{"compound": "a-Ga2O3", "system": "Ga atom (bonded to 5 O at 1.84 to 2.02 Å), non-defective cell, melt-quench realization 1", "method": "r²SCAN with semicore states", "remark": "such values missed their lab check; a learned potential made the glass", "C_Q(⁷¹Ga) [MHz]": -21.7}
{"compound": "amorphous InGaZnO4 (cooled at 270 K/ps)", "system": "Ga atom (bonded to 5 O at 1.89 to 2.13 Å), defect-free, quenched sample 5", "method": "HSE06 on r²SCAN geometries", "remark": "such values missed their lab check; a learned potential made the glass", "C_Q(⁷¹Ga) [MHz]": -23.0}